* ordered Ge0.5625Si0.4375 (#25), neutral point defect Vac_Ge (site 6 of 9), supercell size: 32 atoms, chemical potential limit: Ge-rich: GGA-PBEsol (remark: doubtful: a label or description may not fit the structure that was computed) ΔEf 2.48 eV